tetragonal ZrO₂, Rh-for-Zr substitution (Rh_Zr) / r²SCAN / Bader charge of the Rh atom (defect charge +4) 2.07 e / Bader charge of the Rh atom (defect charge +3) 1.93 e / Bader charge of the Rh atom (defect charge +2) 1.73 e / Bader charge of the Rh atom (defect charge +1) 1.89 e / Bader charge of the Rh atom (defect charge 0) 1.68 e / Bader charge of the Rh atom (defect charge -1) 1.40 e
beta-Si3N4 (space group P63/m), Rh on Si's site / r²SCAN / Bader charge of the Rh atom (defect charge +1) 1.31 e / Bader charge of the Rh atom (defect charge 0) 1.19 e / Bader charge of the Rh atom (defect charge -1) 1.04 e / Bader charge of the Rh atom (defect charge -2) 0.85 e / Bader charge of the Rh atom (defect charge -4) -0.14 e / Bader charge of the Rh atom (defect charge -5) -0.42 e